According to r2SCAN meta-GGA, the neutral O self-interstitial in B-tantalum pentoxide (28-atom host supercell, Ta-rich regime) has a defect formation energy of 6.20 eV. At the PET-OMat-S+D3(BJ) (machine-learned potential) level, a neutral missing Se atom (4-fold site) in Rb₂Se₅ in C2/m (28-atom host supercell, Se-rich regime) shows a defect formation energy of 0.96 eV. At the HSE06 hybrid DFT level, a neutral missing Fe atom in Sr₃Fe₂SnO₉ in P3̄ (pure-element reservoirs, 45-atom supercell) (remark: doubtful: it includes the strain energy of another functional's geometry) shows a defect formation energy of 9.20 eV. At the DFT (PBEsol) level, a neutral missing Pd atom (next to 12 Pd) in TaPd₇ in C2/m (32-atom host supercell, Pd-rich regime) shows a defect formation energy of 1.67 eV. According to DFT-LDA, a neutral Al-on-Zn antisite in Zn₂CrAl₃O₈ in R3̄m (pure-element reservoirs, 28-atom supercell) (remark: doubtful: it includes the strain energy of another functional's geometry) has a defect formation energy of -1.10 eV. According to PET-OMat-S+D3(BJ) (machine-learned potential), a neutral missing C atom in Ga₃SiCN₃ in Pm (pure-element reservoirs, 32-atom supercell) has a defect formation energy of 3.45 eV. At the vdW-DF2 level, a neutral vanadium-on-Pd antisite in VPt₂Pd in P4/mmm (pure-element reservoirs, 32-atom supercell) (remark: doubtful: it includes the strain energy of another functional's geometry) shows a defect formation energy of -0.70 eV. According to DFT-LDA, a neutral Si-on-Ge antisite (site 2 of 8) in SnGe₄Si in Pm (pure-element reservoirs, 24-atom supercell) (remark: doubtful: it includes the strain energy of another functional's geometry) has a defect formation energy of 0.08 eV. At the DFT (PBEsol) level, a neutral Pd vacancy in PdAuO2 in P63/mmc (32-atom cell, from the pure elements) shows a defect formation energy of 0.27 eV. According to DFT (PBEsol), a neutral Cd-on-Te antisite (site 7 of 7) in Cd6ZnTe7 in R3m (42-atom cell, from the pure elements) (remark: doubtful) has a defect formation energy of 3.00 eV. According to DFT-LDA, a neutral missing Sb atom in Al₇P₄Sb₃ in R3 (pure-element reservoirs, 42-atom supercell) (remark: doubtful: it includes the strain energy of another functional's geometry) has a defect formation energy of 3.66 eV. According to HSE06 hybrid DFT, a neutral Zn vacancy in Cd3Zn2S3Te2 in I-4m2 (30-atom cell, from the pure elements) (remark: doubtful: it includes the strain energy of another functional's geometry) has a defect formation energy of 3.51 eV. According to SOGGA11, a neutral Ti-on-Ta antisite in K₃TiTa₂O₉ in P3̄m1 (pure-element reservoirs, 30-atom supercell) (remark: doubtful: it includes the strain energy of another functional's geometry) has a defect formation energy of 2.61 eV. At the r2SCAN meta-GGA level, a neutral In vacancy in Rh2InP in Pmmn (32-atom cell, from the pure elements) shows a defect formation energy of 2.43 eV. At the r2SCAN meta-GGA level, a neutral missing Zn atom (site 1 of 2) in Mg₃Cd₂Zn₂O₇ in Cm (pure-element reservoirs, 42-atom supercell) shows a defect formation energy of 6.54 eV. At the HSE06 hybrid DFT level, a neutral Zr-on-Li antisite (site 1 of 2) in Li₂MnZrSe₄ in P2/m (pure-element reservoirs, 32-atom supercell) (remark: not the ground state; doubtful: it includes the strain energy of another functional's geometry) shows a defect formation energy of 0.50 eV. At the DFT (PBEsol) level, a neutral H interstitial in InAl6P4As3 in R3m (42-atom cell, from the pure elements) (remark: doubtful: it relaxed to a cell whose proportions differ from the given one's by over 8%) shows a defect formation energy of 1.55 eV. According to DFT (PBEsol), a neutral missing Ag atom in Ag₂Zn₅Al in I4/mmm (pure-element reservoirs, 32-atom supercell) has a defect formation energy of 0.42 eV. According to r2SCAN meta-GGA, a neutral Ca vacancy (next to 2 Au and 5 Ga) in Ca4AuGa3 in Pmm2 (32-atom cell, from the pure elements) has a defect formation energy of 2.31 eV. At the r2SCAN meta-GGA level, a neutral Zn-on-Mg antisite in MgAu₂ZnAl in P3m1 (pure-element reservoirs, 30-atom supercell) shows a defect formation energy of 0.70 eV. At the HSE06 hybrid DFT level, a neutral Te vacancy (site 5 of 5) in Cd2Zn3Te5 in Cm (30-atom cell, from the pure elements) shows a defect formation energy of 2.78 eV. At the HSE06 hybrid DFT level, a neutral Co-on-Pd antisite in Zr₄CoPd in P4/mcc (pure-element reservoirs, 24-atom supercell) (remark: doubtful: it includes the strain energy of another functional's geometry) shows a defect formation energy of 1.85 eV. At the BEEF-vdW level, a neutral missing In atom (site 2 of 2) in Zn₃In₂Ge₃N₈ in Cmm2 (pure-element reservoirs, 32-atom supercell) (remark: doubtful: it includes the strain energy of another functional's geometry) shows a defect formation energy of 2.89 eV. At the DFT (PBEsol) level, a neutral Mg-on-Ni antisite (16-fold site) in MgNi₃ in P4̄m2 (24-atom host supercell, Mg-rich regime) shows a defect formation energy of -1.34 eV.